K2TaNbO6 in R3m was studied in RPBE (remark: doubtful: it includes the strain energy of another functional's geometry), where its formation energy from the elements equals -2.42 eV/atom.
Within LDA (VWN), hexagonal close-packed Li is found to have a mean density of states in a window of roughly ±0.4 eV centred on EF of 0.475 states/eV per atom.